1. intermetallic DyAl in Pbcm: DFT (r2SCAN) (remark: metallic, and in good metals electrons carry most of the heat) Wiedemann–Franz electronic thermal conductivity at 300 K 10 W/m·K, ratio of bulk modulus to shear modulus 1.43, longitudinal sound velocity v_L 4.42 km/s, transverse sound velocity 2.66 km/s, mean acoustic wave velocity 2.94 km/s, Debye characteristic temperature 308 K, κ_L,min 0.67 W/m·K
2. erbium platinum germanide (ErPtGe) in Pnma: DFT (r2SCAN) (remark: metallic, and in good metals electrons carry most of the heat) Wiedemann–Franz electronic thermal conductivity at 300 K 22 W/m·K, ratio of bulk modulus to shear modulus 2.28, longitudinal sound velocity v_L 4.14 km/s, transverse sound velocity 2.18 km/s, mean acoustic wave velocity 2.44 km/s, Debye characteristic temperature 273 K, κ_L,min 0.67 W/m·K
3. intermetallic Ca₂PdPt in P4/mmm: DFT (r2SCAN) (remark: metallic, and in good metals electrons carry most of the heat) carrier thermal conductivity LσT at 300 K calculated with PBEsol 100 W/m·K, ratio of bulk modulus to shear modulus 2.67, longitudinal sound velocity v_L 3.76 km/s, transverse sound velocity 1.88 km/s, mean acoustic wave velocity 2.11 km/s, Debye characteristic temperature 227 K, κ_L,min 0.55 W/m·K
4. strontium platinum aluminum silicide (SrPtAl₂Si) in I4mm: DFT (r2SCAN) (remark: metallic, and in good metals electrons carry most of the heat) Wiedemann–Franz electronic thermal conductivity at 300 K 44 W/m·K, ratio of bulk modulus to shear modulus 1.79, longitudinal sound velocity v_L 5.13 km/s, transverse sound velocity 2.91 km/s, mean acoustic wave velocity 3.23 km/s, Debye characteristic temperature 357 K, κ_L,min 0.84 W/m·K
5. TiNiSi-type CoMnSi: DFT (r2SCAN) (remark: metallic, and in good metals electrons carry most of the heat) carrier thermal conductivity LσT at 300 K calculated with PBEsol 13 W/m·K, ratio of bulk modulus to shear modulus 1.80, longitudinal sound velocity v_L 6.67 km/s, transverse sound velocity 3.77 km/s, mean acoustic wave velocity 4.19 km/s, Debye characteristic temperature 545 K, κ_L,min 1.5 W/m·K
6. CuAsSe in P3̄m1: DFT (r2SCAN) (remark: metallic, and in good metals electrons carry most of the heat) carrier thermal conductivity LσT at 300 K calculated with PBEsol 15 W/m·K, ratio of bulk modulus to shear modulus 3.44, longitudinal sound velocity v_L 4.20 km/s, transverse sound velocity 1.92 km/s, mean acoustic wave velocity 2.16 km/s, Debye characteristic temperature 232 K, κ_L,min 0.58 W/m·K
7. calcium platinum indium phosphide (Ca₂Pt₇InP₃) in I4̄m2: DFT (r2SCAN) (remark: metallic, and in good metals electrons carry most of the heat) Wiedemann–Franz electronic thermal conductivity at 300 K 10 W/m·K, ratio of bulk modulus to shear modulus 3.18, longitudinal sound velocity v_L 4.33 km/s, transverse sound velocity 2.04 km/s, mean acoustic wave velocity 2.29 km/s, Debye characteristic temperature 265 K, κ_L,min 0.70 W/m·K
8. intermetallic Zr₄CuGa in I422: DFT (r2SCAN) (remark: metallic, and in good metals electrons carry most of the heat) Wiedemann–Franz electronic thermal conductivity at 300 K 7.4 W/m·K, ratio of bulk modulus to shear modulus 3.09, longitudinal sound velocity v_L 4.80 km/s, transverse sound velocity 2.28 km/s, mean acoustic wave velocity 2.56 km/s, Debye characteristic temperature 283 K, κ_L,min 0.72 W/m·K